Calculated properties

Within r²SCAN+SOC, As substituting for Ge in Ti2Co3Ge (space group P63/mmc) (1 in 6) (remark: doubtful: it includes the strain energy of another functional's geometry) is found to have a substitution energy E_sub of -0.38 eV. Se incorporated on the Te sublattice in K2TeBr4I2 (space group #87) (1 in 4) was studied in DFT-PBEsol, where its substitution energy E_sub equals 0.95 eV. Within r²SCAN+rVV10, Sn incorporated on the In sublattice in InPd2O4 (space group #15) (1 in 4) (remark: doubtful: it includes the strain energy of another functional's geometry) is found to have a substitution energy E_sub of -0.66 eV. Within DFT (LDA), As incorporated on the Se sublattice (site 3 of 5) in ordered GeS0.125Se0.875 (space group #6) (1 in 14) is found to have a substitution energy E_sub of 1.11 eV. Within DFT-r2SCAN, Te substituting for As (4-fold site) in Ca2AgCu4As3 (space group C222) (1 in 9) is found to have a substitution energy E_sub of 0.11 eV. Hf incorporated on the Sc sublattice in ScMg7 (space group #225) (1 in 8) was studied in DFT-HSE06, where its substitution energy E_sub equals 0.71 eV. Within HSE06+D3(BJ), Bi substituting for Te (site 3 of 4) in HfSnTe4 (space group P3m1) (1 in 16) (remark: doubtful: it includes the strain energy of another functional's geometry) is found to have a substitution energy E_sub of 1.83 eV. Cl substituting for S (site 1 of 3) in PdNb2S6 (space group C2/m) (1 in 18) was studied in HSE06+D3(BJ), where its substitution energy E_sub equals -0.10 eV. Zn incorporated on the In sublattice in indium disilicate (In2Si2O7) (space group #227) (1 in 8) was studied in DFT-r2SCAN, where its substitution energy E_sub equals 1.88 eV. In incorporated on the Ge sublattice in Ti5GeSb2 (space group #15) (1 in 4) was studied in DFT-PBEsol, where its substitution energy E_sub equals 1.77 eV. As incorporated on the S sublattice (site 2 of 2) in W3TaS2Se6 (space group #156) (1 in 6) was studied in DFT (LDA) (remark: doubtful: it includes the strain energy of another functional's geometry), where its substitution energy E_sub equals 2.32 eV. Within DFT-HSE06, Ga substituting for In in Ca2Zn3In (space group Cm) (1 in 4) is found to have a substitution energy E_sub of -0.06 eV. Within AM05, In incorporated on the Sr sublattice in strontium aluminum niobate (Sr2AlNbO6) (space group #225) (1 in 8) (remark: doubtful: it includes the strain energy of another functional's geometry) is found to have a substitution energy E_sub of 6.02 eV. Within DFT-PBEsol, Hg incorporated on the B sublattice in BaB2VO6 (space group #148) (1 in 8) is found to have a substitution energy E_sub of 6.39 eV. Within r²SCAN+rVV10, Ni substituting for Zn (site 1 of 4) in Ti3NbZn8 (space group P3m1) (1 in 24) (remark: doubtful: it includes the strain energy of another functional's geometry) is found to have a substitution energy E_sub of -0.03 eV. Mn incorporated on the Sc sublattice in InScTe3 (space group #9) (1 in 6) was studied in MS-PBEl (remark: doubtful: it includes the strain energy of another functional's geometry), where its substitution energy E_sub equals 2.88 eV. Within r²SCAN+rVV10, Pb incorporated on the Hf sublattice in cotunnite hafnium dioxide (1 in 8) is found to have a substitution energy E_sub of 8.89 eV. Co substituting for Rh in La7Rh3 (space group P63mc) (1 in 12) was studied in DFT-HSE06 (remark: doubtful: it includes the strain energy of another functional's geometry), where its substitution energy E_sub equals 2.50 eV. Lu incorporated on the Cd sublattice in wurtzite cadmium(II) sulfide (1 in 18) was studied in DFT-PBEsol (remark: doubtful), where its substitution energy E_sub equals -1.68 eV. Within DFT-r2SCAN, Hf incorporated on the Ta sublattice in W3Ta2Ti (space group #123) (1 in 8) is found to have a substitution energy E_sub of 0.75 eV. Within AM05, I incorporated on the Te sublattice in Y2Se2Te (space group #71) (1 in 7) (remark: doubtful: it includes the strain energy of another functional's geometry) is found to have a substitution energy E_sub of 0.17 eV. Within DFT-PBEsol, Co incorporated on the Rh sublattice in Rh2Ir3 (space group #139) (1 in 10) is found to have a substitution energy E_sub of 0.25 eV. Co incorporated on the Ni sublattice in NiHf3Si3 (space group #12) (1 in 6) was studied in DFT-r2SCAN, where its substitution energy E_sub equals 0.39 eV. Sn incorporated on the Al sublattice (next to 5 Al, 4 Ni, 4 Ru and 1 Ti) in Al2NiRu2Ti (space group #99) (1 in 8) was studied in BEEF-vdW (remark: doubtful: it includes the strain energy of another functional's geometry), where its substitution energy E_sub equals 1.25 eV.